Simulation summary

## Ca2YBiO6 [R-3]
DFT (r2SCAN) results
electrons per atom (filled shells, O 2p): 5.1
band centre from the valence band top (filled shells, O 2p): -1.27 eV

## tetragonal PdHf2 [I4/mmm]
DFT (r2SCAN) results
electrons per atom (filled shells, Hf 5d): 3.0
band centre from the Fermi level (filled shells, Hf 5d): -1.87 eV
electrons per atom (filled shells, Pd 4d): 9.2
band centre from the Fermi level (filled shells, Pd 4d): -3.92 eV

## SnBr2 [P63/m]
r2SCAN+rVV10 results
nearest neighbours (Sn–Br): 2.81 Å

## monoclinic Cs2B2S7 [C2/c]
hybrid DFT (HSE06) results
calculated least direct gap: 3.94 eV
calculated band gap with spin-orbit coupling: 3.86 eV

## tetragonal Sr2SeS [P4/mmm]
r2SCAN+rVV10 results
field gradient Vzz (Se): 0.00 ×10²¹ V/m²
field gradient Vzz (S): -0.009 ×10²¹ V/m²
field gradient's asymmetry (S): 0.00
quadrupole coupling size (S): 0.015 MHz
highest NQR line (S): 0.007 MHz

## monoclinic Ir5RuNb6 [C2/m]
DFT (r2SCAN) results
formation energy: -0.51 eV/atom

## orthorhombic AlZn3La [Cmme]
DFT (r2SCAN) results
colour CIELAB (L*): 79
colour CIELAB (a*): 1
colour CIELAB (b*): -2
colour CIELAB (C*): 2

## monoclinic CrSr2O4 [P21/c]
r2SCAN+U results
electron density of states mass: 4.2 m_e
effective density of conduction states at 300 K: 2.2e+20 per cm³
distance to the next conduction band of its spin: 0.03 eV
hole mass: 8.3 m_e
hole density of states mass: 6.4 m_e
effective density of valence states at 300 K: 4.1e+20 per cm³